First-principles data

| crystal | symmetry | method | result |
|---|---|---|---|
| fcc ruthenium monohydride | - | DFT (PBEsol) | density of states within about 0.4 eV of the Fermi level 0.591 states/eV per atom |
| BaSrIr4CuSb3 | I212121 | DFT (PBEsol) | density of states within about 0.4 eV of the Fermi level 0.538 states/eV per atom; energy of mixing from Sr2Ir4CuSb3 and Ba2Ir4CuSb3 in the P-4m2 structure 0.240 meV/atom |